DFT results

Task: estimate the DFT (r2SCAN) result for a (100)-oriented tetragonal V₂Ga₅ surface [P4/mbm].
Answer: surface energy per unit area 1.47 J/m^2

Q: What does r2SCAN+rVV10 give for a (010)-oriented orthorhombic Mg₆Sb₂Te₃ surface [Imm2]?
A: The surface energy per unit area is 0.49 J/m^2.

Task: estimate the DFT (r2SCAN) result for a (010)-oriented orthorhombic MnCo₂Si₃ surface [Cmmm].
Answer: surface energy per unit area 1.40 J/m^2

Task: estimate the DFT (r2SCAN) result for the (121) surface of HfZr2P [P42/n].
Answer: surface energy per unit area 1.98 J/m^2

Task: estimate the r2SCAN+D4 result for a (201̄)-oriented monoclinic Nb₂PtTe₆ surface [C2/m].
Answer: surface energy per unit area 0.16 J/m^2

Q: What does DFT (r2SCAN) give for a (0001)-oriented trigonal V₃OsBe₈ surface [P3m1] (terminated at a different atomic plane)?
A: The surface energy per unit area is 2.98 J/m^2.

Q: What does DFT (PBEsol) give for a (101̄0) slab of nickeline (NiAs) [P6₃/mmc] (spin-paired calculation)?
A: The surface energy per unit area is 1.02 J/m^2.

Task: estimate the DFT (r2SCAN) result for the (10-17) surface of TmHfN2 [R-3m].
Answer: surface energy per unit area 1.99 J/m^2

Q: What does DFT (r2SCAN) give for a (221)-oriented Heusler Co₂HfAl surface?
A: The surface energy per unit area is 2.68 J/m^2.

Task: estimate the DFT (r2SCAN) result for a (130)-oriented orthorhombic NiFe₂O₄ surface [Imma] (remark: may be polar).
Answer: surface energy per unit area 1.41 J/m^2

Task: estimate the DFT (r2SCAN) result for a (0001)-oriented trigonal Mg₉Hg₈Br₁₈ surface [P3̄m1].
Answer: surface energy per unit area 0.03 J/m^2

Q: What does DFT (r2SCAN) give for the (11-20) surface of Zn2AuAlS4 [R-3m]?
A: The surface energy per unit area is 0.48 J/m^2.

Q: What does DFT (r2SCAN) give for a (110) slab of karrooite (MgTi₂O₅)?
A: The surface energy per unit area is 0.88 J/m^2.

Task: estimate the DFT (r2SCAN) result for a (102)-oriented tetragonal Sm₃Er₂Pt₂Pb surface [I4̄2m].
Answer: surface energy per unit area 1.05 J/m^2

Q: What does r2SCAN+rVV10 give for the (101) surface of Mn2GeTe4 [Pnma]?
A: The surface energy per unit area is 0.49 J/m^2.

Q: What does DFT (r2SCAN) give for the (001) surface of NaSc8HfW3C9F6 [Cm]?
A: The surface energy per unit area is 0.40 J/m^2.